DFT results

Calculations on NF3 on α-cristobalite SiO2 (101) with 4.9 CH3 groups bonded to Si per square nanometre (coverage 0.61 per nm², reacted: split into CH3NF2 (with CH3 from the surface, unbound) and F (on Si), 1 F-N bond opened) with r2SCAN+rVV10 (remark: not checked against measurements; other products may be lower) yield a ΔE_ads, reactive, from the gas phase (exothermic < 0) of -3.46 eV.

Calculations on [Ge(C6H6O7)(OH)2(H2O)2] in water (octahedral, singlet, ligand bound by 1 alcohol O and 1 carboxyl O, protonated at carboxyl O ×2; ligand, in any protonation state: citrate) with B3LYP-D4/C-PCM with 12 explicit outer waters yield a mean bond length from Ge to the ligand's alcohol O of 1.876 Å, an average bond distance between Ge and the carboxyl O of the ligand of 1.960 Å, a mean bond length ⟨Ge–OH⟩ of 1.841 Å, a mean germanium–oxygen distance for inner-sphere water ligands of 1.995 Å, a H-bond count with outer waters (solute as donor) of 7 and a count of accepted hydrogen bonds from outer-sphere water of 6.

Calculations on the P_As defect in GaAs (neutral, 1e20 defects/cm³) with r2SCAN + T-matrix and Boltzmann transport (remark: this method missed its lab check) yield an average defect scattering rate of 0.5 THz phonons from the force-constant difference alone of 0.00038 ns⁻¹, an average defect scattering rate of 1 THz phonons from the force-constant difference alone of 0.0078 ns⁻¹, an average defect scattering rate of 1.5 THz phonons from the force-constant difference alone of 0.070 ns⁻¹, an average defect scattering rate of 2 THz phonons from the force-constant difference alone of 0.80 ns⁻¹, an average defect scattering rate of 3 THz phonons from the force-constant difference alone of 4.2 ns⁻¹ and an average defect scattering rate of 4 THz phonons from the force-constant difference alone of 0.051 ns⁻¹.

Calculations on ZnF2 adsorbed on W(110) with optB88-vdW//rev-vdW-DF2 (remark: the same calculation in rev-vdW-DF2 missed its lab check on binding energies; an adsorbate has partly split; some starts fell apart, so it may be short-lived) yield a G_ads (harmonic), 10 Pa, 200 °C of -1.67 eV, a G_ads (harmonic), 10 Pa, 300 °C of -1.45 eV and a G_ads (harmonic), 10 Pa, 400 °C of -1.23 eV.

Calculations on the gas-phase dissociation AlBr3(PMe3)⁺ → AlBr2(PMe3)⁺ + Br with ωB97M-V//ωB97X-D3(BJ) (remark: not checked against measurements) yield an energy of dissociation at 0 K of 1.08 eV.

Calculations on the gas-phase reaction Si(CH3)3(N(CH3)2) + SiH3NHSiH3 → Si(CH3)3(N(SiH3)2) + HN(CH3)2 (second reactant: a molecular model of an imide bridge; surface modeled: silicon nitride) with ωB97X-D3(BJ) yield a length of the first reactant's silicon–nitrogen bond undergoing reaction of 1.74 Å, a Mayer bond order of the reacting Si-N bond in the first reactant of 1.07, a Hirshfeld atomic charge on silicon in reactant 1 of 0.41 e, a length of the reacting H–N bond in the second reactant of 1.01 Å and a H-N Mayer BO (reacting bond, reactant 2) of 0.91.

With harmonic transition-state theory on rev-vdW-DF2, we obtain for the reaction CHCHCHCHC* → CHCHCHCH* + C* on Si-terminated C54-TiSi2(111) (remark: this method missed its lab check on barriers; the surface itself rearranges) a log10 of the forward rate coefficient in s⁻¹ at 200 °C of 2.9, a log10 of the forward rate coefficient in s⁻¹ at 300 °C of 4.5, a log10 of the forward rate coefficient in s⁻¹ at 400 °C of 5.7 and a log₁₀(k_−1/s⁻¹), reverse step, per site with θ = 1 for each reacting adsorbate, T = 300 °C of 5.6.

Calculations on the surface reaction SiHF3_ads → SiF3_ads + H_ads on single-crystal Mo(110) with optB88-vdW//rev-vdW-DF2 (remark: the same calculation in rev-vdW-DF2 missed its lab check; it probably has a faster way to split; no saddle, as the path falls straight to the products) yield an E_max(proposed path) − E(adsorbed reactant) of 0.00 eV and an E_max(proposed path) − E(gas-phase reactant) of -0.29 eV.